Relaxed structures from a DFT study of Mn on In's site at the In core of the 90° Shockley partial in InP (F-43m)

They can include metastable forms and reference structures, such as a clean host or a free molecule. Learned potentials proposed many of the starting structures, and made any amorphous part.

The defect in the dipole's cell (In287MnP288, net moment 4 μB), relaxed in r2SCAN:
576
Lattice="20.4103 -20.5032 0.021 22.9027 20.5032 -0.0398 0 0 16.707" pbc="T T T"
P 11.416 -10.67 0.022
P 28.302 -7.263 -0.001
In 8.966 -6.352 0.015
In 30.702 -6.43 0.02
P 30.781 -3.863 0.006
P 37.695 -3.929 -0.003
P 8.881 -3.791 0.015
In 3.974 -2.978 0.008
In 1.124 0.428 0.003
P 36.879 2.935 -0.008
P 22.053 2.986 -0.015
In 24.471 3.864 -0.017
P 17.414 6.414 -0.002
P 24.592 6.42 -0.009
P 31.88 6.36 0.037
In 19.808 7.262 -0.01
In 27.014 7.268 -0.002
In 34.305 7.251 -0.008
P 12.649 9.797 -0.016
P 19.833 9.818 0
P 27.055 9.831 -0.007
In 15.043 10.629 0.029
In 22.229 10.686 -0.012
In 29.475 10.693 0.006
P 22.184 13.246 -0.017
P 29.453 13.258 -0.015
In 17.393 14.026 -0.006
In 24.59 14.103 -0.022
In 19.642 17.493 -0.033
P 3.552 -0.44 0.069
In 8.331 0.429 0.064
In 31.862 3.781 0.111
P 15.007 13.177 0.085
Mn 14.814 0.669 0.166
In 33.185 -3.087 0.286
P 33.933 -0.615 0.9
In 12.267 0.66 1.53
P 36.006 -0.629 1.741
P 12.741 -3.741 1.937
In 12.669 -6.315 2.033
In 15.246 -2.937 2.049
P 30.048 -0.497 2.003
P 22.929 -0.429 2.049
In 25.372 0.446 1.986
In 40.855 0.447 2.038
P 11.43 3.055 2.033
In 6.766 3.898 2.037
In 9.067 7.284 2.031
In 23.231 17.511 2.048
P 22.85 20.058 2.045
P 17.628 -17.508 2.088
In 20.041 -16.649 2.094
P 19.914 -14.096 2.092
P 27.086 -14.058 2.068
In 15.03 -13.268 2.098
In 22.322 -13.242 2.091
P 15.036 -10.69 2.093
P 22.286 -10.685 2.087
P 29.448 -10.676 2.076
In 31.858 -9.897 2.086
In 10.212 -9.767 2.115
In 17.463 -9.824 2.094
In 24.685 -9.822 2.087
P 31.844 -7.358 2.09
P 17.516 -7.258 2.096
P 24.72 -7.266 2.083
P 10.228 -7.182 2.104
In 19.942 -6.406 2.089
In 27.119 -6.422 2.082
P 27.226 -3.863 2.072
P 5.236 -3.811 2.107
P 20.094 -3.846 2.092
In 36.515 -3.142 2.1
In 22.517 -2.97 2.075
In 29.621 -3.039 2.091
In 7.663 -2.91 2.141
P 15.711 -0.417 2.068
In 4.82 0.432 2.123
In 18.146 0.417 2.065
P 4.403 2.976 2.072
P 18.459 2.971 2.063
P 25.697 2.992 2.057
In 35.544 3.72 2.078
In 20.859 3.842 2.068
In 28.153 3.824 2.069
In 13.784 3.965 2.068
P 35.507 6.316 2.068
P 20.989 6.401 2.08
P 28.237 6.391 2.079
P 13.841 6.495 2.085
In 30.671 7.238 2.13
In 16.247 7.267 2.09
In 23.391 7.275 2.079
P 16.247 9.812 2.112
P 23.433 9.836 2.079
P 30.702 9.819 2.095
In 18.637 10.662 2.09
In 25.844 10.698 2.079
P 18.588 13.215 2.091
P 25.817 13.261 2.07
In 20.974 14.086 2.074
In 28.234 14.131 2.076
P 20.843 16.642 2.056
In 34.226 -6.54 2.22
P 7.285 -0.368 2.242
P 33.031 2.885 2.249
P 34.166 -4.001 2.408
In 32.35 0.417 2.648
P 12.334 -0.43 3.901
In 28.824 0.429 4.034
In 37.089 0.427 3.991
In 11.644 -2.895 4.095
P 26.438 -0.439 4.122
P 39.57 -0.438 4.056
In 1.151 0.432 4.147
In 21.738 0.436 4.148
P 14.919 2.98 4.134
P 22.061 2.985 4.15
P 36.85 2.97 4.148
In 39.292 3.837 4.13
In 10.264 3.944 4.131
In 24.483 3.853 4.145
P 10.254 6.486 4.123
P 24.445 16.651 4.141
In 19.642 17.525 4.132
P 21.233 -17.521 4.181
In 23.635 -16.663 4.183
P 16.277 -14.107 4.179
P 23.509 -14.108 4.179
In 25.903 -13.251 4.173
In 18.698 -13.248 4.178
P 11.42 -10.682 4.194
P 18.677 -10.689 4.176
P 25.854 -10.699 4.174
In 28.25 -9.87 4.168
In 13.835 -9.773 4.173
In 21.091 -9.833 4.175
P 21.139 -7.274 4.171
P 28.248 -7.328 4.172
P 13.861 -7.19 4.154
In 30.66 -6.592 4.185
In 16.309 -6.363 4.178
In 23.543 -6.404 4.169
In 9.031 -6.24 4.197
P 30.64 -4.068 4.163
P 37.706 -3.903 4.202
P 16.419 -3.797 4.178
P 23.684 -3.847 4.162
P 9.068 -3.635 4.205
In 3.947 -2.987 4.184
In 18.885 -2.968 4.168
In 26.088 -2.986 4.157
P 3.56 -0.443 4.166
P 19.291 -0.427 4.185
P 29.351 2.948 4.179
P 7.876 3.105 4.15
In 17.307 3.832 4.162
P 17.406 6.391 4.179
P 24.606 6.416 4.159
P 31.876 6.351 4.241
In 19.8 7.249 4.17
In 34.308 7.235 4.163
In 12.65 7.297 4.173
In 27.026 7.279 4.162
P 12.639 9.836 4.174
P 19.828 9.806 4.174
P 27.076 9.848 4.162
In 15.05 10.615 4.209
In 22.223 10.678 4.168
In 29.499 10.731 4.174
P 22.178 13.236 4.161
P 29.509 13.312 4.159
In 17.395 14.043 4.186
In 24.581 14.095 4.156
In 14.711 0.411 4.251
In 31.846 3.772 4.331
P 15.027 13.155 4.262
In 8.364 0.587 4.394
In 32.926 -3.124 4.487
P 32.25 -0.634 5.126
In 10.841 0.593 5.668
P 30.17 -0.63 5.945
P 36.125 -0.501 6.137
In 40.828 0.432 6.146
P 20.099 -3.846 6.244
In 29.582 -3.124 6.236
In 22.521 -2.974 6.249
P 22.923 -0.432 6.234
In 25.336 0.461 6.231
P 11.434 3.04 6.188
P 25.676 3.004 6.244
In 20.885 3.841 6.245
In 13.82 3.869 6.233
In 28.118 3.854 6.239
P 13.832 6.423 6.241
In 9.063 7.28 6.224
In 23.4 7.267 6.248
P 25.804 13.242 6.243
In 20.975 14.095 6.246
In 28.218 14.104 6.241
P 20.838 16.654 6.224
In 23.228 17.523 6.226
P 22.861 20.074 6.192
P 17.603 -17.52 6.261
In 20.023 -16.663 6.266
P 19.903 -14.106 6.27
P 27.081 -14.065 6.277
In 22.313 -13.253 6.268
In 15.073 -13.226 6.269
P 15.054 -10.66 6.257
P 22.277 -10.694 6.266
P 29.448 -10.676 6.261
In 31.851 -9.873 6.289
In 10.216 -9.77 6.281
In 17.48 -9.815 6.262
In 24.675 -9.83 6.259
P 17.528 -7.255 6.252
P 24.706 -7.275 6.261
P 31.844 -7.333 6.298
P 10.232 -7.184 6.28
In 19.951 -6.403 6.256
In 27.107 -6.448 6.262
In 12.672 -6.306 6.266
P 27.189 -3.894 6.258
P 5.204 -3.846 6.265
P 12.742 -3.723 6.276
In 36.508 -3.05 6.274
In 7.615 -2.924 6.269
In 15.247 -2.921 6.301
P 6.994 -0.436 6.324
In 4.627 0.423 6.302
In 18.125 0.432 6.304
P 4.382 2.981 6.261
P 18.482 2.978 6.253
In 35.638 3.843 6.278
In 6.755 3.887 6.264
P 20.998 6.401 6.255
P 28.227 6.414 6.259
P 35.556 6.402 6.254
In 16.229 7.248 6.269
In 30.659 7.265 6.305
P 16.242 9.797 6.295
P 23.433 9.827 6.253
P 30.699 9.838 6.269
In 18.635 10.649 6.263
In 25.844 10.682 6.251
P 18.595 13.201 6.264
In 34.236 -6.529 6.365
P 15.676 -0.387 6.442
P 33.216 2.94 6.43
P 34.191 -3.984 6.483
In 33.844 0.464 6.82
P 10.575 -0.439 8.038
P 26.627 -0.427 8.248
In 29.116 0.438 8.186
In 37.365 0.403 8.17
In 25.893 -13.202 8.349
P 25.871 -10.652 8.35
In 28.274 -9.816 8.345
P 13.896 -7.236 8.329
In 16.336 -6.4 8.349
In 23.544 -6.397 8.349
P 16.486 -3.848 8.344
P 23.69 -3.834 8.342
In 18.929 -2.989 8.345
In 26.096 -2.957 8.338
In 11.273 -2.907 8.266
P 19.371 -0.456 8.335
P 39.754 -0.452 8.282
In 21.769 0.442 8.322
P 36.879 2.935 8.346
P 7.932 2.98 8.328
P 22.069 2.991 8.338
P 29.383 2.978 8.307
P 15.004 3.112 8.338
In 10.29 3.896 8.283
In 17.378 3.903 8.347
In 24.484 3.866 8.336
In 39.296 3.85 8.325
P 10.252 6.444 8.304
P 24.597 6.421 8.344
In 34.305 7.25 8.346
In 12.652 7.253 8.328
In 19.832 7.284 8.346
P 12.646 9.795 8.339
P 27.053 9.827 8.346
In 22.237 10.695 8.342
P 29.442 13.247 8.339
P 22.185 13.252 8.337
In 17.393 14.026 8.348
In 24.59 14.105 8.332
P 24.458 16.662 8.315
In 19.643 17.494 8.321
P 21.218 -17.523 8.359
In 23.615 -16.659 8.364
P 16.281 -14.094 8.362
P 23.51 -14.099 8.358
In 18.703 -13.24 8.361
P 11.416 -10.671 8.376
P 18.675 -10.678 8.356
In 13.843 -9.804 8.352
In 21.09 -9.824 8.354
P 21.136 -7.262 8.351
P 28.301 -7.261 8.352
In 8.953 -6.369 8.371
In 30.701 -6.428 8.374
P 30.781 -3.861 8.36
P 37.696 -3.928 8.351
P 8.855 -3.814 8.371
In 3.968 -2.979 8.361
P 3.538 -0.442 8.427
In 1.114 0.426 8.359
In 8.187 0.404 8.398
P 17.441 6.447 8.355
P 31.88 6.36 8.391
In 27.017 7.267 8.351
P 19.842 9.835 8.354
In 15.041 10.628 8.383
In 29.472 10.685 8.361
P 15.007 13.177 8.439
In 31.861 3.781 8.463
In 33.185 -3.087 8.64
In 14.549 0.6 8.555
P 33.933 -0.615 9.254
In 12.061 0.598 9.815
P 36.006 -0.629 10.095
P 12.758 -3.724 10.282
In 25.384 0.448 10.34
P 17.628 -17.508 10.444
P 19.914 -14.096 10.447
P 27.081 -14.062 10.422
In 22.321 -13.242 10.447
P 15.037 -10.691 10.447
P 22.285 -10.684 10.441
P 29.446 -10.674 10.428
In 31.856 -9.896 10.44
In 17.465 -9.827 10.447
In 24.684 -9.82 10.442
P 31.844 -7.357 10.444
P 24.718 -7.264 10.437
In 19.944 -6.406 10.442
In 27.117 -6.419 10.436
In 12.676 -6.301 10.383
P 27.223 -3.859 10.425
P 20.099 -3.846 10.445
In 22.521 -2.967 10.429
In 29.619 -3.036 10.444
In 15.284 -2.928 10.41
P 30.043 -0.494 10.355
P 22.946 -0.426 10.406
In 18.283 0.425 10.448
In 40.859 0.447 10.397
P 4.391 2.974 10.426
P 11.424 3.039 10.369
P 18.506 2.982 10.433
P 25.702 2.995 10.415
In 35.543 3.72 10.432
In 28.156 3.826 10.424
In 6.753 3.893 10.388
In 13.785 3.944 10.401
In 20.896 3.854 10.433
P 35.506 6.316 10.422
P 21.004 6.412 10.436
P 28.24 6.393 10.434
P 13.839 6.478 10.434
In 9.06 7.287 10.381
In 16.244 7.264 10.444
In 23.403 7.281 10.435
P 23.437 9.841 10.433
P 30.706 9.821 10.449
In 18.636 10.663 10.444
In 25.847 10.699 10.434
P 18.588 13.216 10.446
P 25.814 13.26 10.424
In 20.974 14.087 10.429
In 28.231 14.128 10.431
P 20.842 16.644 10.411
In 23.231 17.512 10.404
P 22.857 20.06 10.411
In 20.041 -16.65 10.452
In 15.031 -13.269 10.451
In 10.216 -9.764 10.469
P 17.518 -7.261 10.452
P 10.234 -7.179 10.456
P 5.226 -3.816 10.461
In 36.516 -3.142 10.454
In 7.651 -2.917 10.497
P 15.914 -0.443 10.463
In 4.793 0.429 10.492
In 30.674 7.24 10.484
P 16.245 9.81 10.466
In 34.225 -6.54 10.574
P 7.245 -0.379 10.619
P 33.03 2.885 10.602
P 34.166 -4.001 10.761
In 32.347 0.417 11
P 12.348 -0.43 12.191
In 37.089 0.427 12.345
In 11.654 -2.888 12.443
P 39.569 -0.438 12.411
In 28.824 0.43 12.391
P 21.237 -17.521 12.539
In 23.638 -16.663 12.544
P 16.277 -14.107 12.533
P 23.51 -14.109 12.535
In 25.904 -13.252 12.529
In 18.699 -13.248 12.533
P 11.421 -10.68 12.549
P 18.677 -10.688 12.531
P 25.853 -10.699 12.527
In 28.249 -9.87 12.522
In 13.835 -9.77 12.525
In 21.091 -9.832 12.529
P 21.139 -7.273 12.527
P 28.247 -7.327 12.525
P 13.864 -7.187 12.504
In 30.659 -6.591 12.538
In 16.313 -6.364 12.534
In 23.543 -6.402 12.523
In 9.035 -6.237 12.547
P 30.639 -4.067 12.516
P 16.433 -3.802 12.542
P 23.684 -3.845 12.517
In 3.949 -2.987 12.541
In 18.897 -2.967 12.525
In 26.088 -2.983 12.512
P 26.438 -0.436 12.482
In 1.161 0.433 12.517
In 21.788 0.437 12.526
P 29.352 2.949 12.535
P 14.922 2.971 12.468
P 22.074 2.989 12.521
P 36.85 2.97 12.502
P 7.873 3.095 12.496
In 17.307 3.83 12.513
In 39.292 3.837 12.484
In 24.493 3.857 12.508
In 10.254 3.95 12.456
P 17.406 6.39 12.529
P 24.611 6.42 12.517
P 10.252 6.49 12.47
In 19.799 7.25 12.522
In 34.308 7.236 12.517
In 12.65 7.293 12.519
In 27.03 7.282 12.518
P 12.639 9.832 12.525
P 19.828 9.807 12.528
P 27.079 9.851 12.517
In 22.223 10.679 12.522
In 29.502 10.734 12.528
P 22.179 13.237 12.516
P 29.513 13.315 12.512
In 17.395 14.043 12.54
In 24.581 14.096 12.511
P 24.446 16.652 12.497
In 19.641 17.526 12.487
P 37.706 -3.904 12.556
P 9.074 -3.632 12.552
P 3.573 -0.441 12.555
P 19.363 -0.437 12.576
In 14.743 0.394 12.552
P 31.877 6.352 12.596
In 15.049 10.615 12.562
P 15.027 13.155 12.616
In 8.389 0.581 12.741
In 31.846 3.773 12.685
In 32.926 -3.124 12.84
P 32.25 -0.633 13.478
In 10.892 0.598 13.981
P 30.171 -0.63 14.3
P 36.123 -0.502 14.489
In 40.827 0.433 14.502
P 11.418 3.056 14.516
P 17.605 -17.518 14.616
In 20.025 -16.663 14.623
P 19.904 -14.105 14.624
P 27.087 -14.067 14.631
In 22.313 -13.252 14.623
In 15.073 -13.224 14.622
P 15.053 -10.658 14.61
P 22.277 -10.693 14.62
P 29.45 -10.676 14.613
In 31.853 -9.874 14.64
In 10.218 -9.765 14.635
In 17.479 -9.814 14.617
In 24.676 -9.83 14.613
P 17.528 -7.254 14.61
P 24.706 -7.275 14.614
P 31.844 -7.334 14.65
P 10.237 -7.178 14.632
In 19.952 -6.403 14.613
In 27.107 -6.449 14.616
In 12.678 -6.299 14.615
P 27.189 -3.895 14.612
P 5.216 -3.839 14.619
P 20.101 -3.848 14.606
P 12.758 -3.718 14.619
In 29.581 -3.125 14.59
In 22.523 -2.975 14.608
In 36.508 -3.05 14.628
In 7.631 -2.919 14.621
P 22.938 -0.436 14.619
In 18.092 0.414 14.636
In 25.345 0.461 14.6
P 4.398 2.98 14.618
P 18.456 2.966 14.612
P 25.68 3.005 14.606
In 20.861 3.835 14.603
In 35.637 3.844 14.632
In 6.772 3.885 14.617
In 13.807 3.859 14.559
In 28.12 3.856 14.597
P 13.83 6.417 14.588
P 20.99 6.396 14.609
P 28.229 6.416 14.615
P 35.556 6.403 14.607
In 16.223 7.246 14.617
In 9.069 7.279 14.576
In 23.394 7.265 14.603
P 16.241 9.795 14.648
P 23.432 9.826 14.607
P 30.701 9.842 14.624
In 18.634 10.646 14.616
In 25.844 10.685 14.605
P 18.595 13.199 14.618
P 25.809 13.245 14.597
In 20.974 14.093 14.601
In 28.225 14.11 14.594
P 20.839 16.653 14.579
In 23.229 17.523 14.582
P 22.859 20.073 14.551
In 34.236 -6.529 14.719
In 15.261 -2.883 14.651
P 7.071 -0.421 14.722
In 4.685 0.425 14.676
In 30.66 7.268 14.66
P 34.19 -3.984 14.836
P 15.626 -0.348 14.802
P 33.216 2.94 14.784
In 33.843 0.464 15.173
P 10.782 -0.38 16.404
In 29.121 0.437 16.543
In 37.362 0.403 16.522
In 11.307 -2.89 16.613
P 39.749 -0.454 16.633
P 26.634 -0.431 16.612
In 10.313 3.904 16.635
P 21.226 -17.522 16.712
In 23.626 -16.659 16.718
P 16.281 -14.093 16.715
P 23.514 -14.1 16.711
In 18.702 -13.239 16.714
In 25.897 -13.202 16.701
P 18.675 -10.678 16.711
P 25.873 -10.652 16.702
In 13.844 -9.802 16.705
In 21.09 -9.824 16.708
In 28.277 -9.818 16.699
P 21.136 -7.264 16.707
P 13.894 -7.234 16.682
In 16.332 -6.391 16.702
In 23.545 -6.399 16.704
P 16.477 -3.838 16.699
P 23.692 -3.838 16.699
In 18.921 -2.987 16.701
In 26.097 -2.96 16.693
P 19.324 -0.45 16.694
In 21.732 0.438 16.683
P 7.956 2.99 16.686
P 14.894 3.041 16.691
P 29.385 2.977 16.663
In 17.286 3.864 16.689
In 39.295 3.852 16.678
P 10.26 6.45 16.657
In 12.66 7.255 16.677
P 24.463 16.661 16.669
